BiIrO4 (C2/c)
functional: r2SCAN
mass density: 10.42 g/cm^3
formation energy ΔE_cp relative to the most competing phases: 8 meV per atom
cohesive energy E_c: 4.47 eV per atom
DOS(E_F): 0.30 per eV per atom

Ca3RhGa3 (C2/m)
functional: r2SCAN
mass density: 4.39 g/cm^3
formation energy ΔE_cp relative to the most competing phases: 24 meV per atom
cohesive energy E_c: 3.50 eV per atom
DOS(E_F): 0.60 per eV per atom

La4SiTe3 (I4/mmm)
functional: r²SCAN+rVV10
mass density: 6.08 g/cm^3
formation energy ΔE_cp relative to the most competing phases: 27 meV per atom
cohesive energy E_c: 5.28 eV per atom
DOS(E_F): 0.44 per eV per atom

InSbSe (R-3m)
functional: optB86b-vdW
mass density: 5.47 g/cm^3
formation energy ΔE_cp relative to the most competing phases: 216 meV per atom
DOS(E_F): 0.75 per eV per atom

Ge2P2S6 (R-3)
functional: r²SCAN+rVV10
mass density: 2.99 g/cm^3
formation energy ΔE_cp relative to the most competing phases: 61 meV per atom
cohesive energy E_c: 3.62 eV per atom

MgPd4Ag (Cmmm)
functional: r2SCAN
mass density: 10.00 g/cm^3
formation energy ΔE_cp relative to the most competing phases: 31 meV per atom
cohesive energy E_c: 3.81 eV per atom
DOS(E_F): 0.45 per eV per atom

Rb2Sn3O7 (Pnma)
functional: r2SCAN
mass density: 5.97 g/cm^3
formation energy ΔE_cp relative to the most competing phases: -38 meV per atom
cohesive energy E_c: 4.45 eV per atom

Pr2PdZn16 (R3m)
functional: r2SCAN
mass density: 7.82 g/cm^3
formation energy ΔE_cp relative to the most competing phases: -1 meV per atom
DOS(E_F): 0.35 per eV per atom

ZrSi53 (F-43m)
functional: HSE06
mass density: 2.38 g/cm^3
formation energy ΔE_cp relative to the most competing phases: 87 meV per atom

ScInSe3 (Cmc21)
functional: r2SCAN
mass density: 4.95 g/cm^3
formation energy ΔE_cp relative to the most competing phases: 65 meV per atom
cohesive energy E_c: 4.07 eV per atom

ordered InSb0.75As0.25 (I-42m)
functional: r²SCAN+rVV10
mass density: 5.67 g/cm^3
formation energy ΔE_cp relative to the most competing phases: 8 meV per atom
cohesive energy E_c: 2.99 eV per atom

ZnZrN2 (I-42d)
functional: r2SCAN
mass density: 5.61 g/cm^3
cohesive energy E_c: 5.21 eV per atom

Mg2In2Se4S (P-3m1)
functional: r²SCAN+rVV10
mass density: 4.65 g/cm^3
formation energy ΔE_cp relative to the most competing phases: 38 meV per atom
cohesive energy E_c: 3.59 eV per atom

Sr8Hg8OS15 (P1)
functional: HSEsol
mass density: 5.47 g/cm^3

BaPbO3 (Imma)
functional: r²SCAN+rVV10
mass density: 8.33 g/cm^3
formation energy ΔE_cp relative to the most competing phases: -42 meV per atom
cohesive energy E_c: 4.73 eV per atom
experiment: BaPbO3 (perovskite type): density = 8.352 g/cm³ (X-ray cell volume)

ThSiS (I4/mmm), no spin
functional: r2SCAN
mass density: 7.37 g/cm^3
cohesive energy E_c: 6.02 eV per atom
DOS(E_F): 0.157 per eV per atom
experiment: ThSiS (tetragonal, P4/nmm): density = 7.37 g/cm³ (powder, experimental density)